Relaxed structures from a DFT study of SiF4 adsorbed on bare Cu(100)

They can include metastable forms and reference structures, such as a clean host or a free molecule. Learned potentials proposed many of the starting structures, and made any amorphous part.

A slab (Cu64F4Si), relaxed in r2SCAN+rVV10 with the first 32 atoms held:
69
Lattice="10.07 0 0 0 10.07 0 0 0 22" pbc="T T F"
Cu 1.259 1.259 5
Cu 3.776 1.259 5
Cu 6.294 1.259 5
Cu 8.811 1.259 5
Cu 1.259 3.776 5
Cu 3.776 3.776 5
Cu 6.294 3.776 5
Cu 8.811 3.776 5
Cu 1.259 6.294 5
Cu 3.776 6.294 5
Cu 6.294 6.294 5
Cu 8.811 6.294 5
Cu 1.259 8.811 5
Cu 3.776 8.811 5
Cu 6.294 8.811 5
Cu 8.811 8.811 5
Cu 0 0 6.78
Cu 2.518 0 6.78
Cu 5.035 0 6.78
Cu 7.553 0 6.78
Cu 0 2.518 6.78
Cu 2.518 2.518 6.78
Cu 5.035 2.518 6.78
Cu 7.553 2.518 6.78
Cu 0 5.035 6.78
Cu 2.518 5.035 6.78
Cu 5.035 5.035 6.78
Cu 7.553 5.035 6.78
Cu 0 7.553 6.78
Cu 2.518 7.553 6.78
Cu 5.035 7.553 6.78
Cu 7.553 7.553 6.78
Cu 1.259 1.259 8.578
Cu 3.776 1.259 8.578
Cu 6.295 1.259 8.576
Cu 8.811 1.259 8.576
Cu 1.258 3.777 8.577
Cu 3.776 3.777 8.577
Cu 6.294 3.777 8.577
Cu 8.811 3.777 8.576
Cu 1.258 6.294 8.576
Cu 3.777 6.294 8.576
Cu 6.295 6.294 8.576
Cu 8.811 6.294 8.576
Cu 1.259 8.811 8.577
Cu 3.776 8.811 8.577
Cu 6.295 8.811 8.576
Cu 8.812 8.811 8.576
Cu 2.518 -0.001 10.313
Cu 7.553 0 10.313
Cu 10.068 0.001 10.312
Cu 2.517 2.519 10.312
Cu 5.036 2.518 10.312
Cu 7.553 2.518 10.314
Cu 10.068 2.517 10.312
Cu 0 5.035 10.313
Cu 2.518 5.038 10.313
Cu 5.035 5.035 10.314
Cu 7.553 5.035 10.314
Cu 0 7.553 10.313
Cu 2.518 7.55 10.313
Cu 5.035 7.552 10.314
Cu 7.553 7.553 10.314
Cu 5.037 10.069 10.31
F 2.59 2.547 13.276
F 2.654 10.06 13.279
F 4.837 1.323 13.354
Si 3.344 1.287 13.812
F 3.289 1.287 15.37

A slab (Cu64F4Si), relaxed in r2SCAN+rVV10 with the first 32 atoms held:
69
Lattice="10.07 0 0 0 10.07 0 0 0 22" pbc="T T F"
Cu 1.259 1.259 5
Cu 3.776 1.259 5
Cu 6.294 1.259 5
Cu 8.811 1.259 5
Cu 1.259 3.776 5
Cu 3.776 3.776 5
Cu 6.294 3.776 5
Cu 8.811 3.776 5
Cu 1.259 6.294 5
Cu 3.776 6.294 5
Cu 6.294 6.294 5
Cu 8.811 6.294 5
Cu 1.259 8.811 5
Cu 3.776 8.811 5
Cu 6.294 8.811 5
Cu 8.811 8.811 5
Cu 0 0 6.78
Cu 2.518 0 6.78
Cu 5.035 0 6.78
Cu 7.553 0 6.78
Cu 0 2.518 6.78
Cu 2.518 2.518 6.78
Cu 5.035 2.518 6.78
Cu 7.553 2.518 6.78
Cu 0 5.035 6.78
Cu 2.518 5.035 6.78
Cu 5.035 5.035 6.78
Cu 7.553 5.035 6.78
Cu 0 7.553 6.78
Cu 2.518 7.553 6.78
Cu 5.035 7.553 6.78
Cu 7.553 7.553 6.78
Cu 1.259 1.259 8.577
Cu 3.776 1.258 8.576
Cu 6.295 1.258 8.575
Cu 8.812 1.258 8.576
Cu 1.258 3.776 8.577
Cu 3.776 3.777 8.578
Cu 6.295 3.777 8.576
Cu 8.811 3.776 8.576
Cu 1.258 6.295 8.576
Cu 3.777 6.294 8.578
Cu 6.294 6.294 8.577
Cu 8.811 6.295 8.576
Cu 1.258 8.812 8.576
Cu 3.777 8.812 8.576
Cu 6.295 8.811 8.576
Cu 8.811 8.812 8.577
Cu 0 0.001 10.314
Cu 2.518 0 10.314
Cu 5.036 -0.001 10.313
Cu 7.553 0 10.314
Cu 0 2.518 10.314
Cu 2.518 2.518 10.313
Cu 5.038 2.515 10.308
Cu 7.553 2.518 10.314
Cu 2.515 5.037 10.31
Cu 5.035 5.034 10.315
Cu 7.554 5.035 10.313
Cu 10.067 5.035 10.312
Cu 0 7.553 10.313
Cu 2.518 7.556 10.312
Cu 5.035 7.554 10.313
Cu 7.552 7.553 10.314
F 4.973 4.728 13.286
F 2.436 5.059 13.264
F 3.416 2.696 13.354
Si 3.607 4.178 13.809
F 3.601 4.236 15.367

A slab (Cu64F4Si), relaxed in rev-vdW-DF2 with the first 32 atoms held:
69
Lattice="10.204 0 0 0 10.204 0 0 0 22.2926" pbc="T T F"
Cu 1.276 1.276 5.067
Cu 3.826 1.276 5.067
Cu 6.378 1.276 5.067
Cu 8.928 1.276 5.067
Cu 1.276 3.826 5.067
Cu 3.826 3.826 5.067
Cu 6.378 3.826 5.067
Cu 8.928 3.826 5.067
Cu 1.276 6.378 5.067
Cu 3.826 6.378 5.067
Cu 6.378 6.378 5.067
Cu 8.928 6.378 5.067
Cu 1.276 8.928 5.067
Cu 3.826 8.928 5.067
Cu 6.378 8.928 5.067
Cu 8.928 8.928 5.067
Cu 0 0 6.87
Cu 2.551 0 6.87
Cu 5.102 0 6.87
Cu 7.653 0 6.87
Cu 0 2.551 6.87
Cu 2.551 2.551 6.87
Cu 5.102 2.551 6.87
Cu 7.653 2.551 6.87
Cu 0 5.102 6.87
Cu 2.551 5.102 6.87
Cu 5.102 5.102 6.87
Cu 7.653 5.102 6.87
Cu 0 7.653 6.87
Cu 2.551 7.653 6.87
Cu 5.102 7.653 6.87
Cu 7.653 7.653 6.87
Cu 1.276 1.276 8.686
Cu 3.827 1.275 8.686
Cu 6.378 1.276 8.686
Cu 8.929 1.276 8.686
Cu 1.275 3.826 8.686
Cu 3.827 3.826 8.685
Cu 6.378 3.826 8.686
Cu 8.929 3.826 8.687
Cu 1.274 6.378 8.685
Cu 3.827 6.378 8.685
Cu 6.379 6.378 8.685
Cu 8.929 6.378 8.686
Cu 1.275 8.93 8.685
Cu 3.827 8.93 8.685
Cu 6.378 8.929 8.686
Cu 8.928 8.929 8.686
Cu 0 0 10.447
Cu 2.551 0.001 10.447
Cu 5.102 0.001 10.447
Cu 7.653 0 10.447
Cu 0 2.551 10.447
Cu 2.551 2.551 10.447
Cu 5.102 2.55 10.447
Cu 7.653 2.551 10.447
Cu -0.001 5.102 10.447
Cu 2.551 5.103 10.443
Cu 5.102 5.102 10.441
Cu 7.654 5.103 10.447
Cu 0 7.653 10.447
Cu 2.55 7.654 10.442
Cu 5.102 7.653 10.444
Cu 7.653 7.653 10.447
F 5.105 5.12 13.677
F 2.548 5.437 13.68
F 4.102 7.493 13.718
Si 3.918 6.008 14.209
F 3.916 5.979 15.782

A slab (Cu64F4Si), relaxed in vdW-DF2 with the first 32 atoms held:
69
Lattice="10.6168 0 0 0 10.6168 0 0 0 23.1946" pbc="T T F"
Cu 1.327 1.327 5.271
Cu 3.981 1.327 5.271
Cu 6.636 1.327 5.271
Cu 9.289 1.327 5.271
Cu 1.327 3.981 5.271
Cu 3.981 3.981 5.271
Cu 6.636 3.981 5.271
Cu 9.289 3.981 5.271
Cu 1.327 6.636 5.271
Cu 3.981 6.636 5.271
Cu 6.636 6.636 5.271
Cu 9.289 6.636 5.271
Cu 1.327 9.289 5.271
Cu 3.981 9.289 5.271
Cu 6.636 9.289 5.271
Cu 9.289 9.289 5.271
Cu 0 0 7.148
Cu 2.655 0 7.148
Cu 5.308 0 7.148
Cu 7.963 0 7.148
Cu 0 2.655 7.148
Cu 2.655 2.655 7.148
Cu 5.308 2.655 7.148
Cu 7.963 2.655 7.148
Cu 0 5.308 7.148
Cu 2.655 5.308 7.148
Cu 5.308 5.308 7.148
Cu 7.963 5.308 7.148
Cu 0 7.963 7.148
Cu 2.655 7.963 7.148
Cu 5.308 7.963 7.148
Cu 7.963 7.963 7.148
Cu 1.327 1.328 9.034
Cu 3.981 1.327 9.034
Cu 6.636 1.327 9.034
Cu 9.29 1.327 9.034
Cu 1.326 3.981 9.034
Cu 3.981 3.98 9.033
Cu 6.637 3.98 9.033
Cu 9.29 3.981 9.035
Cu 1.325 6.636 9.033
Cu 3.981 6.636 9.033
Cu 6.638 6.636 9.033
Cu 9.29 6.636 9.034
Cu 1.326 9.291 9.033
Cu 3.982 9.292 9.033
Cu 6.636 9.291 9.034
Cu 9.29 9.29 9.035
Cu 2.654 5.309 10.849
Cu 5.31 5.308 10.848
Cu 2.653 7.964 10.85
Cu 0 0 10.857
Cu 2.654 0.001 10.857
Cu 5.309 0.001 10.857
Cu 7.963 0 10.857
Cu 0 2.654 10.857
Cu 2.655 2.654 10.857
Cu 5.308 2.654 10.856
Cu 7.963 2.654 10.857
Cu -0.001 5.309 10.856
Cu 7.964 5.309 10.856
Cu 0 7.963 10.857
Cu 5.309 7.963 10.851
Cu 7.962 7.963 10.857
F 5.3 5.427 14.143
F 2.712 5.593 14.151
F 4.151 7.751 14.17
Si 4.056 6.252 14.679
F 4.059 6.235 16.263
